{"formula": "gas-phase reaction HCl + SiH3OSiOSiH3 → SiHCl(OSiH3)2", "case": "second reactant: a molecular model of a twofold Si, which is a silylene; surface modeled: silica", "xc": "PBE0-D3(BJ)//ωB97X-D3(BJ)", "remark": "not checked against measurements", "activation enthalpy ΔH‡ at 298 K for the singlet pathway from isolated reactants [kJ mol⁻¹]": 27.7}